Computed values

crystal, symmetry, case, theory, density [g/cm³], mean distance to the nearest neighbour [Å], lattice constant a [Å], lattice constant b [Å], lattice constant c [Å], mean distance from Zr to its 16 nearest neighbours [Å]
HfZrV4, Pmma, 2 + 2 superlattice, r²SCAN, 7.999, 2.652, 4.888, 5.354, 7.513, 3.093